Computed values

formula & case & functional & remark & result \\
\hline
dissociation of adsorbed (CH3)2NNH2 to adsorbed N(CH3)2 and NH2 on the Mo(110) surface with CH2CHCHCH2 preadsorbed at a coverage of 1.8 nm⁻² & 1.12 nm² surface supercell & rev-vdW-DF2 & this method missed its lab check on clean surfaces' barriers; the layer has a lower arrangement that the search missed & forward activation barrier from the adsorbed reactant 0.18 eV; TS energy shift, covered minus clean surface, gas-referenced 0.24 eV \\
reaction HI* → H* + I* on Ru(0001) precovered with 3.1 Me-amd per nm² & 1.59 nm² cell, Me-amd: N,N'-dimethylacetamidinate & r²SCAN+rVV10//rev-vdW-DF2 & the same calculation in rev-vdW-DF2 missed its lab check on clean surfaces' barriers; the saddle is mainly another motion than the bond's breaking & forward activation barrier from the adsorbed reactant 0.07 eV; transition-state energy relative to the separately adsorbed products 2.74 eV \\
surface dissociation step CHC* + * → C2* + H* on Si/Ti-terminated Ti5Si3(0001) & - & RPBE//rev-vdW-DF2 & the program warned about an electronic state & forward activation barrier from the adsorbed reactant 1.42 eV \\
Al(C2H5)2Cl* → Al(C2H5)2* + Cl* on η2-CuAl(001) (Al/Cu-terminated, axis convention b < c < a) & - & r²SCAN+rVV10//rev-vdW-DF2 & the same calculation in rev-vdW-DF2 missed its lab check & forward activation barrier from the adsorbed reactant 0.77 eV; energy of the activated complex relative to the reactant in the gas phase -1.24 eV \\